Computed values

With r2SCAN-D4/SMD//B3LYP-D4 with no outer waters and a literature proton hydration energy, we obtain for the ionization equilibrium Co(OH)2(H2O)4 ⇄ H⁺ + Co(OH)3(H2O)⁻ + 2 H2O in aqueous medium (remark: the same calculation in ωB97M-V/SMD missed its lab check; the method's mean absolute error on like measurements is 4.0 log units) an acid dissociation constant (pKa) at 25 °C of 8.5.
With PBE0-D3(BJ)/SMD//B3LYP-D4 with 12 explicit outer waters, we obtain for [Co(H2O)6]3+ = [Co(OH)(H2O)5]2+ + H+ (aqueous) (remark: the same calculation in ωB97M-V/SMD missed its lab check; the method's mean absolute error on like measurements is 2.2 log units) an acid dissociation constant (pKa) at 25 °C of -0.2.